Calculated properties

Crystal  Symmetry  Case  Functional  Remark  Result
intermediate of the gas-phase ligand exchange Ta((CH3)3CN)(N(CH3)2)3 + SiH2Cl2 → TaH((CH3)3CN)(N(CH3)2)2 + SiHCl2N(CH3)2  -  S = 0, old bonds retained and new bonds formed, not on the reaction path  ωB97X-D3(BJ)  -  Si-N internuclear distance for the bond formed in going from reactants to products 1.78 angstrom; Mayer bond order (MBO) of the Si–N bond created during the reaction 0.94
3C-CSi  -  Co on the C site, relaxed off-site Co, interstitial–vacancy-like configuration, defect charge +1  r2SCAN + T-matrix  not checked against measurements; the defect's scattering is probably a little low; a charged defect's resonance can depend on the cell's size  lowest resonance frequency in phonon scattering from the phase shifts, including broad resonances 3.0 THz
reaction of Ta(CH₃)₃Cl₂ with HBr to form Ta(CH₃)₂BrCl₂ and CH₄ in the gas phase  -  -  PBE0-D3(BJ)//ωB97X-D3(BJ)  the same calculation in ωB97M-V missed its lab check on activation energies  activation enthalpy at 298 K relative to the separated reactants on the singlet surface 16.2 kJ mol⁻¹
Mo2C  Pbcn  Zr on Mo's site, rich limits set by the pure elements or spontaneous vacancies, ignoring other compounds  PBEsol on r2SCAN geometries  not checked against measurements  defect formation energy of dissolved Zr, Mo-rich chemical potentials, bulk Zr reference -0.78 eV; defect formation energy of dissolved Zr, C-rich chemical potentials, bulk Zr reference -1.09 eV
iron-doped wurtzite GaN (8.33% of cation sites)  -  zero external stress, single Ga₄₄Fe₄N₄₈ SQS cell, lowest-lying free (unconstrained) switching path found, 48-f.u. cell  LDA  not checked against measurements  energy barrier to polarisation reversal, ΔEb 120.0 meV per formula unit
Si(100)-(2×1), with one H on each dimer atom  -  C atom (in C5HCuF6O2; bonded to O and 2 C; one of 2 alike) of the adsorbed product of the step Si-H* + Cu(hfac)2 → Si-Cu(hfac)* + Hhfac, coverage 0.85 per nm²  PBEsol ΔSCF on r2SCAN+rVV10 geometries  its lab check passed, but had no case like this; the product may have lower forms; less sure, as electrons probably drifted into a level that the hole pulls down  BE(C 1s) relative to E_vac of the surface prior to adsorption (single-line experimental calibration) 291.67 eV
Ge–O bond cleavage in Ge(OH)₃-OSiH₃, a cluster model of oxidized SiGe, via acidic hydrolysis with H₃O⁺ in aqueous solution  -  1 additional explicit water molecule(s), etchant 1 mol/L, associative pathway  LC-ωPBE-D3(BJ)/SMD//B3LYP-D4  this method missed its lab check; with so few waters the barrier may be far off  ΔG‡(25 °C, largest rise from reactants or any earlier minimum) 64.9 kJ mol⁻¹; common logarithm of the transition-state theory (TST) rate per bond per second in 1 molar etchant at 25 °C 1.4
amorphous multicomponent oxide with In, Ga and Zn cations in a mole ratio of 1:3:6  -  O atom (bonded to 2 Ga and 1 Zn; 2.75 Å from the defect) at an O vacancy (charge 0; the missing O was bonded to 1 In, 1 Ga and 2 Zn; nearest metals In at 1.6 Å, Ga at 1.9 Å, Zn at 2.1 Å, Zn at 2.1 Å and Zn at 3.5 Å)  r2SCAN  such values missed their lab check; a learned potential made the glass  oxygen-17 quadrupolar coupling C_Q 5.03 MHz; asymmetry parameter of the nuclear quadrupole interaction 0.26
α-cristobalite SiO₂(101) terminated by 4.9 non-geminal single silanol groups per nm²  -  reaction O-ZnMe* + H → O-Zn* + CH4 (ligand's removal by a hydrogen atom; following O-H* + ZnMe2 → O-ZnMe* + CH4; the grafted Zn is bonded to one O of the surface), A = 1.63 nm² per surface cell  RPBE//r2SCAN+rVV10  not checked against measurements  Ea from the adsorbed state 0.41 eV; apparent activation energy (TS relative to the separated reactants) 0.45 eV; reverse activation barrier measured from the adsorbed final state 1.92 eV; overall energy barrier including desorption (largest rise from any state to a later one) 0.45 eV
AlN(101̄0) passivated with one OH group per top-layer Al and one H atom per top-layer N  -  reaction O-H* + ZnEt2 → O-ZnEt* + C2H6 (first ligand exchange), in-plane supercell area of 0.93 nm²  r2SCAN+rVV10  -  newly formed Zn–O bond distance in the final state 1.82 angstrom
baddeleyite (O₂Zr)  -  Os on the Zr site, charge +1, spin 3/2, about C1 symmetry, nucleus: Zr with 7 O at 2.04 to 2.25 Å, 3.22 Å from the atom with the most spin  PBEsol on HSE06 geometries  -  Voronoi spin population of the atom 0.007 electrons
clean θ-TaN(0001) (Ta-terminated)  -  ordered monolayer of the thiol C6H6S (R-SH → RS* + ½ H2, R = phenyl), grafting density 3.84 molecules/nm², 2 per simulation cell  r2SCAN+rVV10 on rev-vdW-DF2 geometries  this kind of calculation missed its lab check; such changes were mostly too negative; a ring has leant over, and binds through its carbons  work function change upon coating -2.38 eV
RhSi deposition by thermal ALD on (011)-oriented, silicon-terminated RhSi (isostructural with MnP, b < a < c) exposed to [RhCl(CO)₂]2 and then Si₃H₈ in each cycle  -  doses: 10 Pa for 2 s then 100 Pa for 10 s, with 5 s purges  a mean-field microkinetic model on rev-vdW-DF2 (worse than guessing on published processes)  this model missed its lab check; growth from the precursor alone may be false; the model has no sink for the precursor's carbon, so any that stays limits growth; some by-products' volatility is assumed; saturation is unsure, as dense layers rebuild the surface; unlimited, CVD-like growth from an endless supply of gas; the amount may depend on the film's assumed reach; the deposit may be partly another silicide or the metal  net Rh GPC at 400 °C 40 atoms/nm²; net Si GPC at 400 °C 53 atoms/nm²
wurtzite GaN  P6₃mc  P on the N site next to Mn on the Ga site, charge +1, spin 3/2, about Cs symmetry, nucleus: Ga with 3 N at 1.92 to 1.93 Å and 1 P at 2.25 Å, 3.72 Å from the atom with the most spin, mean of 2 alike  HSE06  the isotropic part lacks core polarization  A_iso(⁶⁹Ga) 12.8 MHz; dipolar hyperfine coupling T(⁶⁹Ga) (A∥ = A_iso + 2T) 1.33 MHz
an adatom of Pt on free-standing monolayer 1T-HfSe2  -  -  HSE06  such sites, shapes and spins missed their lab check  μ_spin, net, at charge -1 1 μB; minimum Pt–Se distance for defect charge -1 2.46 angstrom; z(Pt) − z(outer atomic plane), charge state q = -1 0.29 angstrom; Bader (QTAIM) charge of the Pt atom, q = -1 -0.58 e; μ_spin, net, at charge -2 0.0 μB; minimum Pt–Se distance for defect charge -2 2.49 angstrom
rutile TiO2  P42/mnm  Pt on Ti's site, net spin 0 μB at charge 0 and 1 μB at charge -1  DD-r2SCAN  depends on the cell's size; such values missed their lab check  vertical absorption energy for exciting an electron from the defect at charge -1 to the conduction band 1.37 eV
lone tungsten adatom on a pseudomorphic Ru monolayer film on Ir(111)  -  -  r2SCAN+rVV10  the program warned about an electronic state; the added element's arrangement is assumed  shortest distance to an Ru atom at the most stable adsorption site 2.33 angstrom; Δz from the clean surface's topmost atom, at the most stable binding site 1.68 angstrom; Bader charge at the lowest-energy site 0.53 e; Hirshfeld spin moment (absolute value) of the adsorbed atom at its global-minimum adsorption site 0.00 μB
AuAl2  Fm-3m  W on Au's site  RPBE on r2SCAN geometries  not checked against measurements  solution energy of W relative to bulk W and bulk Au 3.21 eV
V_O + N near the interface of a-Al₂O₃ on a-InGa₃Zn₂O₈  -  5.2 Å from interface 1 on the amorphous Al₂O₃ side  TASK  one site in one model; a metastable level in HSE06; includes a wider rearrangement of the stack; the same calculation in HSE06 missed its lab check  (+3/+2) charge transition level above the VBM of amorphous InGa₃Zn₂O₈ 0.98 eV; (+2/+1) charge transition level above the VBM of amorphous InGa₃Zn₂O₈ 0.68 eV
reaction Ti(CH3)2Cp2(g) + NH3(g) → TiN(s) + 2 CpH(g) + CH3(g) + CH4(g)  -  -  RPBE//rev-vdW-DF2  this method missed its lab check, putting depositions too far uphill  ZPE-uncorrected reaction energy (electronic energies only) -0.19 eV; Gibbs free energy change at 200 °C for gaseous reactants and products each at 1 bar -1.85 eV; Gibbs free energy change at 300 °C for gaseous reactants and products each at 1 bar -2.15 eV; Gibbs free energy change at 400 °C for gaseous reactants and products each at 1 bar -2.43 eV
amorphous indium zinc oxide with an atomic In:Zn ratio of 1:5  -  Zn atom (bonded to 5 O; to 4 O without the defect; 3.14 Å from the defect) at an O vacancy (charge +2; the missing O was bonded to 1 In and 2 Zn; nearest metals In at 2.1 Å, Zn at 2.3 Å, Zn at 2.4 Å, Zn at 3.1 Å and Zn at 3.1 Å)  HSE06 on r2SCAN geometries  such values missed their lab check; a learned potential made the glass  nuclear quadrupole coupling constant C_Q of ⁶⁷Zn 20.1 MHz
the aqueous equilibrium [WO2(C2H3O2)(OH)2(H2O)]⁻ + C2H4O2 ⇌ [WO2(C2H3O2)2(OH)(H2O)]⁻ + H2O  -  ligand, in any protonation state: acetate  r2SCAN-D4/SMD//B3LYP-D4 with 12 explicit outer waters  not checked against measurements, and ωB97M-V/SMD's mean absolute error on binding constants is 2.5 log units  log10 equilibrium constant (25 °C) -0.1
cubic diamond (C)  -  Cl at a substitutional site, spin magnetic moments of 2 and 1 μB in charge states -1 and -2, respectively  r2SCAN  one charge would lose its carrier to a band; this method missed its lab check  (1−/2−) thermodynamic transition level above the valence band edge 4.62 eV; (1−/2−) thermodynamic transition level below the conduction band edge -0.27 eV
substitutional Cl on the Se sublattice next to an adjacent V_Se in the same Se sublayer of unsupported monolayer 2H-MoSe₂  -  -  HSE06  -  most stable charge state for EF at midgap 0.00 e; q_max (stable charge states) 1 e; lowest accessible stable charge state q -1 e
β-N₄Si₃  -  C on the Si site next to Al on the Si site, spin magnetic moments of 0 and 1 μB in charge states -1 and -2, respectively  DD-r2SCAN  the pair isn't bound at some charges; such values missed their lab check  reorganization energy in charge state -1, from the optimized geometry of charge state -2 1.24 eV; Huang–Rhys S of the final charge state -1 after a vertical transition at the geometry of charge state -2 18; effective phonon frequency ħΩ for charge state -1 in the -1/-2 configuration coordinate diagram 64 meV; effective phonon frequency ħΩ for charge state -2 in the -1/-2 configuration coordinate diagram 42 meV; emission linewidth at 0 K for hole capture by the -2 charge state 0.44 eV
gas-phase abstraction by CH₃ from Rh(N,N'-dimethylacetamidinate)(CO)₂, giving Rh(CH₃NC(CH₃)NCH₂)(CO)₂ + CH₄  -  Me-amd: N,N'-dimethylacetamidinate  transition-state theory with Eckart tunneling on PW6B95-D3(BJ)//ωB97X-D3(BJ)  not checked against measurements  common logarithm of the high-pressure limiting rate coefficient in cm³ molecule⁻¹ s⁻¹ at 100 °C -15.6; common logarithm of the high-pressure limiting rate coefficient in cm³ molecule⁻¹ s⁻¹ at 200 °C -15.2; common logarithm of the high-pressure limiting rate coefficient in cm³ molecule⁻¹ s⁻¹ at 300 °C -14.8; common logarithm of the high-pressure limiting rate coefficient in cm³ molecule⁻¹ s⁻¹ at 400 °C -14.6
NNb  P6̄m2  Sb on the N site  RPBE on r2SCAN geometries  not checked against measurements  heat of solution of antimony (references: bulk Sb, N₂) 9.23 eV
zinc blende GeSi  F4̄3m  Cu on the Si site, atomically ordered alloy, net magnetization 1 μB/cell (q = -2), 0 μB/cell (q = -3)  DD-r2SCAN  -  ΔQ (-2/-3) 1.99 amu^½ Å; largest single-atom relaxation between charge states -2 and -3 0.08 angstrom
single Ge atom adsorbed on W(110)  -  -  transition-state theory on RPBE with r2SCAN+rVV10's prefactor  the same calculation in r2SCAN+rVV10 missed its lab check on barriers  surface-diffusion hop rate per path, lowest-barrier direction, 25 °C 400 s⁻¹; surface-diffusion hop rate per path, lowest-barrier direction, 100 °C 39000 s⁻¹; surface-diffusion hop rate per path, lowest-barrier direction, 250 °C 7.2e+06 s⁻¹; surface-diffusion hop rate per path, lowest-barrier direction, 400 °C 1.3e+08 s⁻¹
pre-reactive complex for the oxidative addition reaction Pt(CH₃)₂ + H₂S → PtH(CH₃)₂(SH) in the gas phase  -  singlet spin state  ωB97X-D3(BJ)  -  S − S(separated reactants) at 298 K and 1 bar -141.4 J/(mol K); Σq_Hirshfeld (atoms of reactant 1) -0.17 e
amorphous indium zinc oxide with an atomic In:Zn ratio of 1:3  -  O atom (bonded to 1 In and 3 Zn; 3.37 Å from the defect) at interstitial H (charge -1; as a hydroxyl; nearest metals In at 2.6 Å, Zn at 2.7 Å, In at 2.7 Å, Zn at 2.9 Å and Zn at 2.9 Å)  HSE06 on r2SCAN geometries  such values missed their lab check; a learned potential made the glass; it may ionize in a larger cell; metals trap two of the electrons, and in HSE06 such forms are almost never as stable as charge +1; includes a lasting rearrangement of the glass  oxygen-17 quadrupolar coupling C_Q 1.74 MHz
bare Ru(0001)  -  surface Ru atom (bonded to 9 Ru, and to 2 C of the adsorbate; level with the adsorbate-free surface's top heavy atom) beside intact adsorbed HfCp2Me2, coverage 0.99 per nm²  r2SCAN ΔSCF on r2SCAN+rVV10 geometries  its lab check passed, but had no case like this; partly dissociated, with a bond stretched by over 18%  Ru 3d5/2 BE (vs. EF, one-point calibration to experiment) 279.76 eV; Ru 3d5/2 CLS relative to the substrate component -0.23 eV; initial-state contribution to the Ru 3d5/2 core-level shift relative to the substrate peak -0.18 eV; screening component of the substrate-referenced ruthenium 3d5/2 binding-energy shift -0.05 eV